First-principles data

Formula & System & Theory & Remark & Stable charge state at the VBM of Si$_{0.75}$Ge$_{0.25}$ [e] & Stable charge state at the CBM of Si$_{0.75}$Ge$_{0.25}$ [e] \\
\hline
V_Ge near the interface of HfO$_2$-capped SiO$_2$ on Si$_{0.75}$Ge$_{0.25}$(001) strained to Si & 7.3 Å into the Si$_{0.75}$Ge$_{0.25}$ from interface 4, the lower (001) face of Si$_{0.75}$Ge$_{0.25}$ against SiO$_2$, site bonded to 1 Ge + 3 Si & HSE & one site in one model; shallow levels aren't counted; the defect moves or rebonds away from this site & 0.00 & -2 \\
S on Si's site with added H near the interface of pseudomorphic Si0.75Ge0.25 on Si(001) & within Si$_{0.75}$Ge$_{0.25}$, 3.3 Å from interface no. 1 & HSE & one site in one model; shallow levels aren't counted & 1 & 0.00 \\
an O vacancy with added F near the interface of SiO2 on Si0.75Ge0.25(001) strained to Si & 0.3 Å into the Si0.75Ge0.25 from interface 1 & r²SCAN & one site in one model; shallow levels aren't counted & 1 & -1 \\